{"formula": "clean Si(100)-p(2×2) surface with asymmetric dimers", "case": "C atom (bonded to H and C, and to Si of the surface; one of 2 alike) of intact adsorbed C2H2, adsorbed at a surface density of 0.85 × 10¹⁴ per cm²", "xc": "r²SCAN on r²SCAN+rVV10 geometries", "ground-state Bader charge of C [e]": -0.75}
{"formula": "vapor-phase conversion of TaF5 and Zn(C2H5)2 into Ta(C2H5)F4 and Zn(C2H5)F by exchange of ligands", "xc": "collision-limit rate theory on ωB97M-V//ωB97X-D3(BJ)", "remark": "not checked against measurements; no saddle was found, and the real rate may be far lower", "common logarithm of an upper bound on the second-order rate coefficient in cm³ molecule⁻¹ s⁻¹ at 100 °C in the infinite-pressure limit": -15.2, "common logarithm of an upper bound on the second-order rate coefficient in cm³ molecule⁻¹ s⁻¹ at 200 °C in the infinite-pressure limit": -13.9, "common logarithm of an upper bound on the second-order rate coefficient in cm³ molecule⁻¹ s⁻¹ at 300 °C in the infinite-pressure limit": -13.0, "common logarithm of an upper bound on the second-order rate coefficient in cm³ molecule⁻¹ s⁻¹ at 400 °C in the infinite-pressure limit": -12.3}
{"formula": "first transition state in the aqueous cleavage of the Si-O bond of SiF3-OB(OH)2 (a cluster model of borosilicate glass) by HF with H3O⁺", "case": "3 further explicit waters, etchant at 1 mol/L, its parts already together, associative path; at this point: Si-F forms and H transfer", "xc": "ωB97M-V/SMD//B3LYP-D4", "Si(central)–O(leaving) Wiberg index": 0.72, "IAO partial charge of the central Si [e]": 2.11, "q_IAO(leaving O) [e]": -0.86, "WBI(Si–F, forming)": 0.16}
{"formula": "substrate-free 1L 1T-SnSe2 containing an intralayer Sn interstitial", "xc": "rev-vdW-DF2", "remark": "depends on the cell's size; a carrier spreads over the cell; the same atoms are lower as another defect; not checked against measurements", "q = 0 formation energy w.r.t. α-Sn [eV]": 0.33, "neutral defect formation energy (Sn-rich) [eV]": 0.33, "neutral defect formation energy (Se-rich) [eV]": 1.14}